Computed values

Within r2SCAN+rVV10, BaS3 (P-421m, #113) is found to have a theoretical slope of the minimum direct gap vs. ln(V/V_0) of 0.27 eV and a K of 41.7 GPa.

Within r2SCAN+rVV10, Ga2BiAs (R3m) is found to have a Bi 6p-band center vs. E_F (occupied states) of -3.06 eV, a number of electrons in occupied 4s states per As atom of 1.5, an As 4s-band center vs. E_F (occupied states) of -11.72 eV, a number of electrons in occupied 4p states per As atom of 3.5 and an As 4p-band center vs. E_F (occupied states) of -3.83 eV.

Within DFT-r2SCAN, Ca2Cu6Sb5 (I4/mmm, #139) is found to have an ε_2 at 3 eV excluding the intraband (Drude) term of 16 and an ε_2 at 5 eV excluding the intraband (Drude) term of 7.2.

La2Rh3AuSb4 (P-4m2) was studied in DFT-r2SCAN, where its ε_2 at 0.5 eV excluding the intraband (Drude) term equals 46, its ε_2 at 0.75 eV excluding the intraband (Drude) term equals 27, its ε_2 at 1 eV excluding the intraband (Drude) term equals 25, its ε_2 at 1.25 eV excluding the intraband (Drude) term equals 20, its ε_2 at 1.5 eV excluding the intraband (Drude) term equals 16 and its ε_2 at 2 eV excluding the intraband (Drude) term equals 13.